Crystal	Case	Theory	Remark	Result
Si32P4O74 supercell representing PSG with Si/P = 8	reaction P-O + NH3 → P-NH2 + H-O of one molecule with one P-O bond, lowest found in a search over such bonds	r²SCAN+rVV10	barely checked against measurements; the glass is a bond-switching model; probably about 0.2 eV too low, to judge by coupled cluster on molecules; a higher saddle may lie on the way	transition state energy ETS (referenced to the free gas and pristine glass) 1.00 eV
pristine Cu(111)	reaction HfCp(NMe2)3 → C11H22HfN3* + H* (by C-H scission; HfCp(NMe2)3 = (cyclopentadienyl)tris(dimethylamido)hafnium) at a full inhibitor layer of butylphosphonic acid (bound by BuPO3H2 → PC4H10O3* + ½ H2; 5.4 per nm²), 1.48 nm² cell	optB88-vdW//r²SCAN+rVV10	not checked against measurements; a surface atom is drawn up, over an unknown barrier; from a constrained structure, not a true saddle; the inhibitors move aside, over an unknown barrier	ETS relative to the separated reactants 2.96 eV; Ea from the adsorbed state 3.73 eV; inhibitor-induced shift in transition-state energy (inhibited minus uninhibited surface, each at its best site) 3.49 eV
non-crystalline TiO2 with 4.1 surface OH groups per square nanometer	reaction O-[C6H11]* + HfCl4 → O-HfCl3* + [C6H11]Cl at a full inhibitor layer of 3-hexyne (bound by hexyne + H* → C6H11*; 2.7 per nm²), 1.46 nm² cell	optB88-vdW//r²SCAN+rVV10	not checked against measurements; an unconfirmed saddle; one patch of a glass that a learned potential made	ETS relative to the separated reactants 0.13 eV; Ea from the adsorbed state 1.97 eV
TiN(100) (clean surface)	reaction Mo(PhEt)2 → C16H19Mo* + H* (by C-H scission, on the surface's metal atoms; Mo(PhEt)2 = bis(ethylbenzene)molybdenum) at a full inhibitor layer of aniline (bound by aniline → C6H6N* + ½ H2; 4.5 per nm²), less one molecule per cell,, 1.78 nm² cell	r²SCAN+rVV10	not checked against measurements; a structure isn't fully relaxed; other bonds change too	ETS relative to the separated reactants 0.93 eV; inhibitor-induced shift in transition-state energy (inhibited minus uninhibited surface, each at its best site) 1.00 eV; adsorbed-product state energy with respect to the isolated reactants 0.75 eV
amorphous La2Si2O7	reaction La-O + H2O → La-OH + H-O of one molecule with one La-O bond, at one 2.43 Å bond picked as typical, with the attacked La bonded to 8 O, and the leaving O to 1 Si and 2 La at angles of 108° and 157° to the bond	r²SCAN+rVV10	barely checked against measurements; a learned potential made the glass; other bonds change too; probably about 0.2 eV too low, to judge by coupled cluster on molecules; the search is unsure in glasses with a metal	transition state energy ETS (referenced to the free gas and pristine glass) 0.13 eV; activation barrier ΔE‡ referenced to the molecule's most stable precursor state at the bond 0.17 eV
pristine Ru(0001)	reaction Hf(OiPr)4 → Hf(OiPr)3* + OiPr* (Hf(OiPr)4 = tetraisopropoxohafnium) at a full inhibitor layer of butanethiol (bound by BuSH → C4H9S* + ½ H2; 5.7 per nm²), less one molecule per cell,, 1.57 nm² cell	optB88-vdW//r²SCAN+rVV10	not checked against measurements; from a constrained structure, not a true saddle	ETS relative to the separated reactants 2.82 eV; Ea from the adsorbed state 4.19 eV; inhibitor-induced shift in transition-state energy (inhibited minus uninhibited surface, each at its best site) 5.15 eV
amorphous Si3N4 with 4.3 NH2 and 4.3 NH per nm²	reaction [C2H3O2]* + Mo(NMe2)4 → NMe2* + [C2H3O2]Mo(NMe2)3 (Mo(NMe2)4 = tetrakis(dimethylamido)molybdenum) at a full inhibitor layer of acetic acid (bound by AcOH + NH2* → C2H3O2* + NH3; 4.3 per nm²), 1.16 nm² cell	rev-vdW-DF2//r²SCAN+rVV10	not checked against measurements; its edge-sharing tetrahedra may be unusually reactive; one patch of a glass that a learned potential made; the slab has a lower form	ETS relative to the separated reactants 1.77 eV; Ea from the adsorbed state 2.37 eV; adsorbed-product state energy with respect to the isolated reactants -0.26 eV; overall reaction energy, separated reactants to separated products 0.35 eV
pristine W(110)	reaction Ru(EtCp)2 → C14H17Ru* + H* (by C-H scission; Ru(EtCp)2 = bis(ethylcyclopentadienyl)ruthenium) at a full inhibitor layer of trimethoxy(propyl)silane (bound by Si(nPr)(OMe)3 → SiC5H13O2* + CH2O* + ½ H2; 2.0 per nm²), 1.48 nm² cell	rev-vdW-DF2//r²SCAN+rVV10	not checked against measurements; the inhibitors move aside, over an unknown barrier	ETS relative to the separated reactants 0.55 eV; Ea from the adsorbed state 1.47 eV; inhibitor-induced shift in transition-state energy (inhibited minus uninhibited surface, each at its best site) 4.00 eV; adsorbed-product state energy with respect to the isolated reactants -0.48 eV